First-principles data

When Ga3In3P4Sb2 in #156 (under +4.5% shear between [11-20] and [1-100]) is calculated with PET-OMat-S (machine-learned potential) (remark: without LO-TO splitting), the highest zone-center phonon is 336 cm-1.

When ordered GaP0.2As0.2Sb0.6 in #160 (+1.5% [11-20] uniaxial strain) is calculated with DFT-r2SCAN (remark: without LO-TO splitting), the highest zone-center phonon is 344 cm-1.

When ZnCu2Sc3 in #123 (+1% strain along [110], no Poisson relaxation) is calculated with DFT-PBEsol (remark: without LO-TO splitting), the highest zone-center phonon is 235 cm-1.

We ran BEEF-vdW on Ni2NbCd in #123 (remark: without LO-TO splitting) and found that its highest zone-center phonon is 234 cm-1.

We ran SevenNet-0 (machine-learned potential) on CdRbAsF6 in #149 (remark: without LO-TO splitting) and found that its highest zone-center phonon is 396 cm-1.

When NiScLiGe in #216 is calculated with MACE-MPA-0+D3(BJ) (machine-learned potential) (remark: without LO-TO splitting), the highest zone-center phonon is 458 cm-1.

We ran WC on BiLiCa in #139 (remark: without LO-TO splitting) and found that its highest zone-center phonon is 308 cm-1.

When Pb2H2O2ClBr in #156 is calculated with DFT-r2SCAN (remark: without LO-TO splitting), the highest zone-center phonon is 3727 cm-1.